r2SCAN run on Nb6Cr (space group C2/m) finished: atomic volume = 17 A^3/atom
HSE06 run on Eu3Mg2Cu2P4 (space group P-3m1) finished: atomic volume = 21 A^3/atom
r2SCAN run on Ru2Ni (space group P-3m1), +0.8% biaxial strain in the (0001) plane finished: atomic volume = 13 A^3/atom
SevenNet-0+D3(BJ) (machine-learned potential) run on LiZrRuBi (space group F-43m) finished: atomic volume = 18 A^3/atom